Relaxed structures from a DFT study of F on O's site next to Y on Al's site in Al2O3 (R-3c)

They can include metastable forms and reference structures, such as a clean host or a free molecule. Learned potentials proposed many of the starting structures, and made any amorphous part.

A periodic cell (Al75FO113Y, charge +1), relaxed in r2SCAN:
190
Lattice="4.7594 10.9914 -4.332 7.1392 -9.6175 -4.332 -11.8986 -1.3739 -4.332" pbc="T T T"
O -0.726 -1.474 -11.914
O 1.647 0.124 -11.912
O -0.921 1.375 -11.907
Al -0.001 0.002 -11.071
Al 0.002 -2.739 -10.582
Al -2.383 1.372 -10.585
Al 2.379 1.374 -10.586
O -4.014 -1.274 -9.753
O 5.498 -1.256 -9.753
O 3.302 -0.003 -9.759
O -4.034 1.258 -9.75
O 5.494 1.259 -9.765
O -1.656 2.854 -9.759
O -1.654 5.384 -9.752
O -1.635 -5.345 -9.719
O -3.834 -4.117 -9.733
O 0.92 -4.116 -9.737
O 3.091 -2.852 -9.747
O -1.65 -2.848 -9.743
O 0.726 -1.251 -9.746
O -1.457 0.007 -9.745
O 0.733 1.278 -9.73
O 3.105 2.863 -9.731
O -3.835 4.109 -9.747
O 0.925 4.125 -9.732
Al -4.754 -5.499 -8.906
Al 0.014 -5.485 -8.885
Al -2.375 -1.372 -8.907
Al 2.377 -1.371 -8.915
Al 7.149 -1.375 -8.907
Al -4.765 2.739 -8.901
Al 4.76 2.722 -8.921
Al -0.02 2.76 -8.916
Al -2.373 6.87 -8.903
Al -4.756 -8.249 -8.387
Al -2.379 -4.11 -8.409
Al 2.374 -4.121 -8.418
Al -4.757 -0.006 -8.425
Al -0.005 -0.002 -8.429
Al 4.775 -0.027 -8.443
Al 9.53 0.006 -8.428
Al -2.405 4.122 -8.432
Al 2.379 4.127 -8.426
Al -4.755 8.253 -8.415
O -0.927 -9.604 -7.586
O -3.108 -8.35 -7.573
O -5.478 -6.762 -7.579
O -0.734 -6.757 -7.574
O -3.298 -5.5 -7.58
O 1.453 -5.496 -7.569
O -5.481 -4.239 -7.574
O -0.733 -4.232 -7.566
O 4.019 -4.238 -7.568
O -3.11 -2.635 -7.573
O 1.641 -2.641 -7.58
O 6.401 -2.628 -7.57
O -5.676 -1.381 -7.582
O -0.925 -1.369 -7.584
O 3.838 -1.391 -7.596
O 8.603 -1.375 -7.59
O -3.115 -0.116 -7.585
O 1.647 -0.124 -7.59
O 6.42 -0.12 -7.588
O -5.499 1.479 -7.585
O -0.739 1.479 -7.578
O 4.055 1.46 -7.631
O 8.797 1.483 -7.584
O -3.315 2.741 -7.585
O 6.223 2.739 -7.58
O -5.475 4.013 -7.563
O -0.76 4 -7.617
O 8.785 4.005 -7.58
O -7.859 5.629 -7.56
O -3.117 5.614 -7.587
O -5.676 6.886 -7.568
O -0.926 6.876 -7.581
O -3.107 8.142 -7.579
O 1.477 2.769 -7.508
O 3.99 4.019 -7.487
O 1.659 5.573 -7.493
Al 2.415 1.317 -6.79
Al -2.378 9.63 -6.751
Al -7.133 -6.88 -6.741
Al -2.378 -6.866 -6.736
Al 2.371 -6.875 -6.737
Al -4.757 -2.75 -6.738
Al 4.755 -2.75 -6.735
Al -0.013 -2.745 -6.743
Al 9.514 -2.725 -6.733
Al 7.165 1.348 -6.743
Al -7.142 1.368 -6.736
Al -2.417 1.364 -6.743
Al -4.756 5.508 -6.731
Al -0.072 5.492 -6.736
Al 4.798 5.566 -6.744
Al 2.379 -9.617 -6.262
Al -4.76 -5.493 -6.251
Al -7.139 -1.383 -6.251
Al -2.386 -1.371 -6.261
Al 2.373 -1.435 -6.269
Al 7.144 -1.381 -6.255
Al -0.083 2.697 -6.284
Al 4.84 2.696 -6.285
Al -2.408 6.896 -6.254
Al 2.378 6.976 -6.29
Al 0 -5.49 -6.244
Al 4.725 -5.484 -6.249
Al -4.771 2.75 -6.248
Al -9.474 2.842 -6.209
Al 7.184 6.882 -6.249
O 3.099 -8.133 -5.411
O 0.902 -6.872 -5.393
O 5.657 -6.858 -5.391
O -1.653 -5.609 -5.396
O 3.093 -5.614 -5.408
O 7.881 -5.628 -5.438
O -8.77 -3.995 -5.414
O -4.02 -4.021 -5.397
O 0.732 -4.005 -5.416
O 5.493 -4.022 -5.408
O -6.209 -2.75 -5.413
O 3.309 -2.779 -5.417
O -1.46 -2.734 -5.427
O -8.79 -1.479 -5.412
O -4.033 -1.486 -5.415
O 0.723 -1.481 -5.42
O 5.502 -1.509 -5.413
O 3.128 -0.022 -5.418
O -6.426 0.113 -5.416
O -1.659 0.114 -5.418
O 5.72 1.332 -5.424
O -8.629 1.385 -5.44
O -3.862 1.364 -5.42
O 0.944 1.378 -5.395
O 3.26 2.332 -5.443
O -6.414 2.636 -5.396
O -1.705 2.617 -5.421
O -4.044 4.234 -5.408
O 0.406 4.212 -5.421
O 5.455 4.232 -5.393
O -1.535 5.549 -5.392
O 3.474 5.81 -5.444
O 0.744 6.732 -5.396
O 5.588 6.802 -5.391
O 3.123 8.417 -5.426
O 0.924 9.62 -5.422
Y 2.411 4.15 -4.964
Al 4.746 -8.243 -4.564
Al -2.359 -4.105 -4.586
Al 2.376 -4.126 -4.568
Al -9.521 0.005 -4.575
Al -4.773 -0.004 -4.578
Al -0.02 0 -4.575
Al 4.8 -0.042 -4.577
Al -2.401 4.125 -4.578
Al 4.776 8.258 -4.574
Al 2.447 1.175 -4.169
Al 2.378 -6.871 -4.09
Al 4.766 -2.765 -4.084
Al -4.762 -2.745 -4.094
Al 0.015 -2.727 -4.105
Al -7.139 1.383 -4.087
Al -2.4 1.379 -4.097
Al -0.062 5.506 -4.053
Al 4.81 5.547 -4.054
O -0.913 -4.086 -3.295
O 1.663 -2.856 -3.256
O -3.108 -2.843 -3.251
O -5.489 -1.26 -3.258
O -0.728 -1.245 -3.256
O -3.308 0.009 -3.253
O -0.733 1.277 -3.251
O 1.66 -5.385 -3.247
O 3.845 -4.132 -3.244
O 4.043 -1.278 -3.24
O 1.46 -0.02 -3.245
O 4.025 1.237 -3.244
O -5.495 1.263 -3.245
F 1.601 2.708 -3.232
O -3.122 2.857 -3.244
O -0.944 4.107 -3.223
O 3.854 4.143 -3.191
O 1.596 5.374 -3.18
Al 2.39 -1.389 -2.394
Al -2.377 -1.334 -2.41
Al -0.109 2.733 -2.325
Al 0.003 -0.007 -1.92
O 0.931 -1.364 -1.081
O -1.651 -0.083 -1.09
O 0.717 1.491 -1.088

A periodic cell (Al75FO113Y, charge -1), relaxed in r2SCAN:
190
Lattice="4.7594 10.9914 -4.332 7.1392 -9.6175 -4.332 -11.8986 -1.3739 -4.332" pbc="T T T"
O -0.729 -1.486 -11.915
O 1.63 0.09 -11.923
O -0.928 1.363 -11.913
Al -0.01 0.002 -11.075
Al -0.001 -2.73 -10.586
Al -2.384 1.373 -10.587
Al 2.365 1.371 -10.594
O 0.945 -4.073 -9.751
O 3.122 -2.81 -9.769
O 0.72 -1.231 -9.765
O 3.3 0.012 -9.758
O 0.716 1.269 -9.751
O -1.625 -5.374 -9.728
O -3.824 -4.117 -9.74
O -1.647 -2.843 -9.745
O -4.026 -1.256 -9.739
O 5.49 -1.266 -9.739
O -1.466 0.006 -9.739
O -4.03 1.261 -9.736
O 5.469 1.257 -9.739
O 3.073 2.846 -9.722
O -1.66 2.858 -9.735
O -3.843 4.121 -9.735
O 0.889 4.121 -9.748
O -1.661 5.383 -9.736
Al -4.743 -5.494 -8.894
Al -2.379 -1.367 -8.898
Al 7.146 -1.369 -8.9
Al 2.364 -1.302 -8.915
Al -4.758 2.744 -8.905
Al -0.012 2.748 -8.906
Al 4.74 2.763 -8.898
Al -2.39 6.868 -8.91
Al 0.043 -5.51 -8.829
Al 2.446 -3.954 -8.475
Al -4.778 -8.252 -8.424
Al -2.391 -4.115 -8.416
Al -4.76 -0.002 -8.424
Al -0.007 0.014 -8.425
Al 4.77 0.014 -8.424
Al 9.523 0 -8.419
Al -2.381 4.123 -8.42
Al 2.37 4.131 -8.417
Al -4.762 8.237 -8.433
O 4.224 -4.165 -7.671
O -0.974 -9.664 -7.594
O -3.16 -8.393 -7.571
O -0.904 -6.865 -7.594
O -5.503 -6.76 -7.578
O -3.332 -5.487 -7.571
O -5.495 -4.227 -7.575
O -3.127 -2.618 -7.584
O 6.457 -2.608 -7.579
O 1.614 -2.485 -7.642
O -5.684 -1.381 -7.596
O 8.618 -1.368 -7.571
O -0.936 -1.348 -7.574
O 3.848 -1.349 -7.584
O -3.119 -0.091 -7.562
O 6.421 -0.1 -7.583
O 1.653 -0.048 -7.597
O -5.482 1.481 -7.586
O -0.73 1.491 -7.588
O 4.034 1.493 -7.578
O 8.799 1.466 -7.56
O -3.309 2.758 -7.56
O 1.452 2.761 -7.577
O 6.21 2.756 -7.569
O -5.487 4.01 -7.56
O -0.726 4.014 -7.587
O 4.006 4.014 -7.554
O -7.855 5.611 -7.576
O -3.12 5.594 -7.558
O 1.642 5.613 -7.576
O -5.681 6.876 -7.592
O -0.927 6.853 -7.588
O -3.11 8.123 -7.588
O -0.806 -4.165 -7.536
O 8.794 3.98 -7.543
Y 2.278 -6.715 -7.072
F 2.153 -4.584 -6.902
Al -7.135 1.345 -6.752
Al -7.155 -6.875 -6.744
Al -2.463 -6.902 -6.732
Al -4.769 -2.744 -6.743
Al -0.01 -2.719 -6.726
Al 4.801 -2.721 -6.75
Al 9.544 -2.742 -6.724
Al -2.37 1.393 -6.736
Al 2.389 1.395 -6.742
Al 7.141 1.385 -6.743
Al -4.781 5.509 -6.748
Al 0.006 5.492 -6.739
Al 4.765 5.496 -6.743
Al -2.383 9.611 -6.748
Al -4.783 -5.486 -6.254
Al -0.121 -5.486 -6.288
Al -7.156 -1.399 -6.278
Al -2.396 -1.362 -6.253
Al 2.384 -1.356 -6.274
Al 7.163 -1.364 -6.255
Al -4.774 2.748 -6.253
Al 0.022 2.756 -6.266
Al 4.767 2.754 -6.257
Al -2.36 6.873 -6.265
Al 2.388 6.869 -6.251
Al 7.139 6.867 -6.275
Al 2.366 -9.634 -6.239
Al 4.844 -5.478 -6.229
Al -9.495 2.758 -6.238
O -6.438 0.064 -5.463
O -1.618 2.642 -5.454
O 3.095 -8.203 -5.356
O 5.721 -6.882 -5.403
O -1.714 -5.606 -5.404
O 7.896 -5.61 -5.394
O -8.797 -4.017 -5.41
O -4.042 -4.007 -5.41
O 5.525 -3.985 -5.404
O -6.228 -2.762 -5.427
O -1.492 -2.711 -5.391
O 3.31 -2.738 -5.427
O -8.803 -1.504 -5.427
O -4.045 -1.486 -5.418
O 0.731 -1.468 -5.423
O 5.502 -1.476 -5.424
O -1.65 0.123 -5.412
O 3.113 0.116 -5.425
O -8.623 1.333 -5.437
O -3.857 1.399 -5.359
O 0.931 1.381 -5.416
O 5.684 1.376 -5.417
O -6.425 2.579 -5.428
O 3.118 2.637 -5.414
O 0.757 4.24 -5.421
O 5.492 4.235 -5.404
O -1.414 5.502 -5.446
O 3.309 5.497 -5.403
O 0.747 6.767 -5.408
O 5.493 6.757 -5.41
O 3.111 8.356 -5.412
O 0.925 9.606 -5.412
O 0.837 -6.814 -5.343
O 0.633 -3.983 -5.347
O -4.046 4.216 -5.31
O 3.278 -5.626 -5.243
Al 4.746 -8.251 -4.571
Al -2.391 -4.107 -4.566
Al 2.372 -4.137 -4.616
Al -9.551 -0.031 -4.578
Al -4.808 -0.039 -4.576
Al 0.018 0 -4.577
Al 4.762 0 -4.587
Al -2.284 4.143 -4.566
Al 2.396 4.117 -4.564
Al 4.76 8.242 -4.576
Al 2.396 -6.878 -4.121
Al -4.764 -2.774 -4.091
Al -0.013 -2.752 -4.078
Al 4.756 -2.754 -4.092
Al -7.239 1.333 -4.115
Al -2.329 1.357 -4.1
Al 2.385 1.37 -4.097
Al 0.054 5.522 -4.082
Al 4.761 5.496 -4.086
O 1.648 -2.856 -3.251
O 4.027 -1.267 -3.259
O 1.469 -0.01 -3.259
O -5.645 1.026 -3.295
O -0.69 1.248 -3.258
O 4.029 1.25 -3.272
O -2.816 2.898 -3.281
O 1.676 2.857 -3.251
O 1.655 -5.383 -3.241
O -0.939 -4.12 -3.227
O 3.844 -4.096 -3.216
O -3.114 -2.859 -3.245
O -5.487 -1.346 -3.235
O -0.734 -1.261 -3.247
O -3.312 0.014 -3.244
O 3.852 4.115 -3.244
O -0.793 4.159 -3.232
O 1.692 5.395 -3.239
Al -2.39 -1.37 -2.406
Al 2.374 -1.384 -2.417
Al 0.037 2.743 -2.411
Al -0.003 -0.009 -1.931
O 0.915 -1.381 -1.092
O -1.651 -0.114 -1.084
O 0.729 1.469 -1.095
